{"compound": "vanadium nickel silicide (VNi₂Si₂)", "space_group": "I4/mmm, tetragonal", "system": "on the lattice of TaNi2Si2", "method": "DFT-PBEsol", "total magnetic moment per atom [μ_B/atom]": 0.2}
{"compound": "Mn-W-Pt compound MnWPt₁₀", "space_group": "C2/m, monoclinic", "method": "DFT-r2SCAN", "remark": "not the ground state", "total magnetic moment per atom [μ_B/atom]": 0.4}